PBE predicts that SnHfSi2O8 (space group I-4m2) has a m_e* of 0.43 mₑ.
SevenNet-l3i5 (machine-learned potential) predicts that PtNiGe (space group I-4m2) (remark: without LO-TO splitting) has a highest-frequency Γ mode without LO–TO splitting of 212 cm^-1.
GFN1-xTB (tight binding) gives AlB3N4 (space group Pmm2) (remark: doubtful: it relaxed to a cell whose proportions differ from the given one's by over 8%) a volume of 11.5 Å³ per atom.
GFN1-xTB (tight binding) predicts that AlGa2P2As (space group Imm2) has a VRH shear modulus G of 35.64 GPa and a VRH Young's modulus of 90.28 GPa.
r2SCAN gives ZnCu2Ni (space group P4/mmm) a DOS near E_F (about ±0.2 eV) of 0.274 states/eV per atom and an average Fermi velocity of 6.562 10⁵ m/s.
HSE06@PBE predicts that Cs2ClBr (space group P4/mmm) has a theoretical bandgap of 5.55 eV.
r²SCAN+rVV10 gives a two-dimensional structure of GeBi2SeTe3 an in-plane ⟨Y_2D⟩ of 76.47 N/m.
PBEsol gives Fe2ZrC (space group Fm-3m) a volume of 10.9 Å³ per atom.